Simulation summary

cubic Ta3As (space group Pm-3n), with the lattice vectors of V3As by MACE-MPA-0 (machine-learned potential) => lowest ω_opt(Γ) (< 0 if imaginary) 130.5 1/cm
rhombohedral AuScS2 (space group R-3m) by DFT-PBEsol => ε_s 13.9
triclinic Li2HgCl3I (space group P1) by DD-r2SCANH => calculated E_g (direct) 4.997 eV
monoclinic LiAgO2 (space group C2/m) by DFT-r2SCAN => calculated E_g (direct) 1.205 eV